Computed values

Compound  Space group  System  Theory  Remark  Result
(001) face of silicon (2×1 structure, rest of the surface covered with H)  -  band of the antisymmetric Ge-H stretch of GeH3 bonded to Si (mixed with the antisymmetric Ge-H stretch of GeH3 bonded to Ge; 2 modes per cell) at the reacting site after the step Ge2H6(g) → GeH3* + GeH3* (at the two atoms of one dimer (bare Si and bare Ge)), supercell cross-section 2.4 nm²  rev-vdW-DF2  the product may have lower forms  intensity-weighted harmonic frequency ΣI_iω_i/ΣI_i 2060 cm⁻¹
α-cristobalite SiO2 (101) with silanol number αOH = 4.9 nm⁻² (single silanols)  -  C atom (bonded to 3 C and Y; one of 3 alike) of intact adsorbed Y(EtCp)3, coverage = 0.61/nm2  r2SCAN on r2SCAN+rVV10 geometries  -  C Bader charge (ground state) -0.02 e; q_Bader(C) with the core hole (hole charge included) -1.24 e; Bader electrons gained by the adsorbate upon core-hole creation (overestimates the charge transfer) 0.07; max–min spread in initial-state C 1s chemical shifts among like atoms 0.15 eV
hydroxylated α-Al2O3(0001), with 15.3 bridging OH per nm²  -  band of the O-H stretch of OH bonded to two Al (the lower in wavenumber of 2 such; 2 modes per cell) at the reacting site before the step O-H* + HfBr4 → O-HfBr3* + HBr, 1.4 nm² cell  rev-vdW-DF2  not checked against measurements  integrated IR absorption intensity per cell, polarised along the surface normal 13 km/mol
ordered Mg0.5Zn0.5O  Pmc21  Nb substitutional on Mg (Nb(Mg)), alloy with ordered site occupancies  HSE06  a further charge may be stable  maximum stable charge state 3 e; q_min (lowest stable charge state) 0.00 e
O3 adsorbed on GaN(10-10), with one OH on each top Ga and one H on each top N  -  coverage 1.01 per nm², intact  r2SCAN+rVV10  -  Bader charge on the adsorbate (net, positive for electron loss) -0.10 e; change in vacuum level on adsorption -0.09 eV
(-111)-oriented hydroxylated monoclinic HfO2 with 2.3 terminal and 2.3 bridging OH per nm², after 3.1 per nm² of its OH were swapped for Cl  -  one impact of a neutral 25 eV Ar atom, perpendicular impact on a slab at 0 K, lateral offsets of 0.33 Å from Hf lying 1.4 Å below the uppermost host atom and 1.66 Å from O lying 0.9 Å below it, depth negative above that atom  r2SCAN molecular dynamics  one trajectory, not a mean  kinetic energy of the impinging particle at a simulation time of 38 fs 9.01 eV; kinetic energy of the impinging particle at a simulation time of 47 fs 11.48 eV; kinetic energy of the impinging particle at a simulation time of 56 fs 11.58 eV; kinetic energy of the impinging particle at a simulation time of 65 fs 11.60 eV; kinetic energy of the impinging particle at a simulation time of 83 fs 11.67 eV; kinetic energy of the impinging particle at a simulation time of 92 fs 11.68 eV
CH3NCH2 on Si-terminated NbSi2(10-12) with 13.7 preadsorbed Si atoms per nm²  -  cell cross-section 1.53 nm^2  optB88-vdW//rev-vdW-DF2  the same calculation in rev-vdW-DF2 missed its lab check on clean surfaces; the surface itself rearranges; the layer rearranges into a lower form than its reference  adsorption energy E_ads (negative = bound) -1.87 eV; change in adsorption energy relative to the clean surface (positive = weaker binding) -0.02 eV
oxygen vacancy (V_O) close to the interface between amorphous ZrO2 and amorphous Al2O3  -  5.2 Å from interface 1 in a-Al2O3, coordinated by 3 Al  r2SCAN  one site in one model; a nearby site is lower; a lower state of another sort isn't counted; a lower structure may be missing; the same calculation in HSE06 missed its lab check  defect effective U parameter centered on charge state +1 -0.17 eV
monoclinic zirconium(IV) oxide  P21/c  La-Ga pair (La(Zr)–Ga(Zr)), charge -1, spin 1/2, about C1 symmetry, nucleus: O with 1 Ga at 1.93 Å, 1 O at 2.12 Å, 1 Zr at 2.13 Å and 1 La at 2.48 Å, 2.12 Å from the atom with the most spin  HSE06  this charge is never the stable one  ¹⁷O isotropic hyperfine coupling constant -68.1 MHz; anisotropic part b of the ¹⁷O hyperfine interaction (A∥ = a_iso + 2b) -76.0 MHz; atomic spin population (Voronoi partitioning) 0.469 electrons; Ns↑ − Ns↓ in the atom's PAW sphere 0.011 electrons; Np↑ − Np↓ in the atom's PAW sphere 0.402 electrons
anatase titanium(IV) oxide  -  N-F pair (N(O)–F(O)), charge +1, spin 1/2, about Cs symmetry, nucleus: O with 3 Ti at 1.91 to 2.00 Å, 2.79 Å from the atom with the most spin, mean of 2 alike  HSE06  this charge is never the stable one  Np↑ − Np↓ in the atom's PAW sphere 0.026 electrons
amorphous phase of In-Ga-Zn-O with 3:1:2 cation stoichiometry  -  In atom (with a share of the trapped electrons; neighbours O at 2.20, 2.26, 2.28, 2.40 and 2.59 Å; nearest metal In at 2.90 Å; 2.02 Å from the defect) at an O vacancy (charge 0; the missing O was bonded to 4 In; nearest metals In at 2.0 Å, In at 2.1 Å, In at 2.2 Å, In at 2.6 Å and Ga at 3.5 Å)  LAK on r2SCAN geometries  such values missed their lab check, which had only other elements; a learned potential made the glass; includes a lasting rearrangement of the glass  QCC C_Q for In-115 -189 MHz; asymmetry parameter η of the electric field gradient tensor 0.35
a-GaZnO (Ga:Zn = 5:1)  -  Ga atom (neighbours O at 1.84, 1.84 and 1.94 Å; H at 1.54 Å; nearest metal Ga at 2.96 Å; 1.54 Å from the defect) at an O vacancy holding one H (charge -1; as H on metal; the missing O was bonded to 3 Ga; nearest metals Ga at 1.8 Å, Ga at 1.8 Å, Ga at 1.9 Å, Zn at 3.6 Å and Ga at 3.6 Å)  r2SCAN ΔSCF  not checked against measurements; a learned potential made the glass; metals trap two of the electrons; without the cell's charged background, about 0.2 eV higher per unit of positive charge  XPS chemical shift ΔEb of the Ga 2p level relative to its mean in the defect-free film -0.39 eV
ordered Hf0.5Zr0.5O2  Pc  Y-Ga pair (Y(Hf)–Ga(Hf)), polar orthorhombic phase, Hf and Zr in alternate (001) planes, charge -1, spin 1/2, about C1 symmetry, nucleus: Ga with 6 O at 1.95 to 2.10 Å, part of the defect, 1.95 Å from the atom with the most spin  HSE06  a lower, rearranged state exists; the isotropic part lacks core polarization  isotropic hf interaction constant a of ⁶⁹Ga -110 MHz; b(⁶⁹Ga) (axial hf term, A∥ = a + 2b) -1.30 MHz
elementary step H2O(ads) + I(ads) → HI(ads) + OH(ads) on NiSi(010) (Ni/Si termination, axes b < a < c)  -  -  optB88-vdW//rev-vdW-DF2  the same calculation in rev-vdW-DF2 missed its lab check  transition-state energy relative to the separately adsorbed reactants 0.80 eV
a-InGaZnO4 model prepared by cooling at 3 K/ps  -  Ga atom (with a share of the trapped electrons; neighbours O at 1.85, 1.93 and 2.03 Å; nearest metal Ga at 2.54 Å; 1.59 Å from the defect) at an O vacancy with one H 2.2 Å away (charge -1; as H on metal; the missing O was bonded to 2 Ga and 1 Zn; the metals nearest to the vacant site are Ga at 1.6 Å, Ga at 1.6 Å, Zn at 2.1 Å, Ga at 3.2 Å and Zn at 3.4 Å)  r2SCAN  a learned potential made the glass; metals trap two of the electrons, and in HSE06 such forms are almost never as stable as charge +1  number of s electrons gained within the atom's sphere on introducing the defect 0.09
aluminium nitride  -  O-B pair (O(N)–B(Al)), charge 0, Cs symmetry, atom: the defect's O, with 3 Al as neighbours  r2SCAN  -  maximum eigenvalue of the atom's 3×3 on-site Hessian block (all other atoms frozen) 22.2 eV/Å²; middle eigenvalue of the on-site force-constant matrix with all other atoms held fixed 20.6 eV/Å²; on-site IFC (softest axis, other atoms fixed) 8.35 eV/Å²